DFT-r2SCAN run on zinc-blende GeSi, erbium dopant on a silicon site (Er_Si), ordered supercell, defect charge +1, Er displaced from the lattice site after relaxation (remark: rough, as its electronic state depends on the k-points) finished: Er off-site displacement Δr = 0.80 Å